Computed values

C13H10Cl2O3S [P-1]; r²SCAN+rVV10; elastic constant (C45): -2.1 GPa; elastic constant (C46): -0.5 GPa; elastic constant (C56): 0.1 GPa
Mn2P4O13 [P21/c]; r²SCAN+U; elastic constant (C46): 6.1 GPa
Cr2Mg2O7 [P-1]; r²SCAN+U; elastic constant (C24): 9.9 GPa; elastic constant (C25): -2.3 GPa; elastic constant (C26): 9.4 GPa; elastic constant (C34): 8.1 GPa; elastic constant (C35): -3.9 GPa; elastic constant (C36): -7.1 GPa
FeMoP [Pnma]; r²SCAN; elastic constant (C11): 453 GPa; elastic constant (C12): 216 GPa; elastic constant (C13): 173 GPa; elastic constant (C22): 440 GPa; elastic constant (C23): 187 GPa; elastic constant (C33): 514 GPa
Au4MgY [C2/m]; r²SCAN; elastic constant (C46): -11.5 GPa
C16H18O3 [P2_1]; r²SCAN+rVV10; elastic constant (C46): -1.2 GPa
Au4Si [C222_1]; r²SCAN; elastic constant (C44): 35.8 GPa; elastic constant (C55): 15.8 GPa; elastic constant (C66): 10.7 GPa
Au2CoF8 [C2/m]; r²SCAN+U+rVV10; elastic constant (C44): 26.6 GPa; elastic constant (C55): 24.2 GPa; elastic constant (C66): 7.5 GPa; elastic constant (C15): -2.5 GPa; elastic constant (C25): -6.8 GPa; elastic constant (C35): -42.3 GPa
Ir3LaP [I4mm]; r²SCAN; elastic constant (C11): 287 GPa; elastic constant (C12): 162 GPa; elastic constant (C13): 163 GPa; elastic constant (C33): 311 GPa; elastic constant (C44): 81.0 GPa; elastic constant (C66): 108 GPa
Mn2ScB2 [I4/mmm]; r²SCAN; elastic constant (C11): 238 GPa; elastic constant (C12): 117 GPa; elastic constant (C13): 51.6 GPa; elastic constant (C33): 390 GPa; elastic constant (C44): 149 GPa; elastic constant (C66): 131 GPa
V2CP MAX phase [P6_3/mmc]; r²SCAN; elastic constant (C11): 408 GPa; elastic constant (C12): 122 GPa; elastic constant (C13): 165 GPa; elastic constant (C33): 429 GPa; elastic constant (C44): 218 GPa
C8H6O2N2S4 [P-1]; r²SCAN+rVV10; elastic constant (C11): 20.5 GPa; elastic constant (C12): 13.6 GPa; elastic constant (C13): 10.4 GPa; elastic constant (C22): 23.0 GPa; elastic constant (C23): 5.9 GPa; elastic constant (C33): 38.0 GPa